DFT results

Cd$_2$STe (I4$_1$/amd, tetragonal) | MACE-MPA-0 (machine-learned potential) | volume: 24.9 A^3/atom